Calculated properties

formula, symmetry, case, functional, remark, result
HfO2, Pca21, "(F(O)–F(O)) defect complex, charge +1, spin 1/2, on the O site with 3 Hf at a mean 2.10 Å and the O site with 3 Hf at a mean 2.10 Å, about C1 symmetry, nucleus: Hf with 7 O at 2.04 to 2.27 Å, 5.8 Å from the atom with the most spin", DD-PBE0 on HSE06 geometries, this charge is never the stable one; the electron may be partly the host's own, net spin on the atom (in its Voronoi cell) 0.004 electrons
diamond-cubic Ge, Fd-3m, "Mn on Ge's site, at the measured lattice, charge -1, spin 2, about Cs symmetry, nucleus: Ge with 4 Ge at 2.43 to 2.45 Å, 4.04 Å from the atom with the most spin", HSE06 hybrid DFT, -, net spin on the atom (in its Voronoi cell) 0.003 electrons; net s spin on the atom (in its PAW sphere) 0.004 electrons; net p spin on the atom (in its PAW sphere) 0.002 electrons; net d spin on the atom (in its PAW sphere) -0.002 electrons
Si, -, "point defect Co(i), charge 0, spin 1/2, about D3d symmetry, nucleus: Co with 6 Si at 2.33 Å, part of the defect and with the most spin", PBEsol on HSE06 geometries, not HSE06's ground state; another electronic state than HSE06's; not a gapped ground state in this method, net spin on the atom (in its Voronoi cell) 0.406 electrons
4H-SiC, -, "point defect Nb(Si), 4H polytype, charge -1, spin 1, on the quasi-cubic site of Si, about C3v symmetry, nucleus: Si with 4 C at 1.83 to 1.90 Å, 3.13 Å from the atom with the most spin, mean of 6 alike", PBEsol on HSE06 geometries, -, net spin on the atom (in its Voronoi cell) 0.021 electrons
zinc-blende Si0.5Ge0.5, -, "point defect Ni(Si), an ordered alloy, charge -1, spin 1/2, about Cs symmetry, nucleus: Si with 4 Ge at 2.40 to 2.42 Å, 3.74 Å from the atom with the most spin, mean of 2 alike", r²SCAN on HSE06 geometries, not the lowest state that a search found; not HSE06's ground state, net spin on the atom (in its Voronoi cell) 0.018 electrons
A-type La2O3, -, "(F(O)–V(O)) defect complex, charge -2, spin 3/2, on the O site with 6 La at a mean 2.73 Å and the O site with 4 La at a mean 2.39 Å, about Cs symmetry, nucleus: La with 5 O at 2.35 to 3.02 Å and 1 F at 2.91 Å, with the most spin, mean of 2 alike", PBEsol on HSE06 geometries, the ground state is unsure, net spin on the atom (in its Voronoi cell) 0.363 electrons
AlN, -, "point defect Ta(Al), charge -1, spin 3/2, about Cs symmetry, nucleus: Al with 4 N at 1.85 to 1.92 Å, 2.93 Å from the atom with the most spin, mean of 2 alike", PBEsol on HSE06 geometries, sensitive to the k-mesh, net spin on the atom (in its Voronoi cell) 0.043 electrons
GaP, -, "point defect Ga(P), charge +1, spin 3/2, about Td symmetry, nucleus: Ga with 3 P at 2.34 Å and 1 Ga at 2.54 Å, 2.54 Å from the atom with the most spin, mean of 4 alike", r²SCAN on HSE06 geometries, the ground state is unsure, net spin on the atom (in its Voronoi cell) 0.210 electrons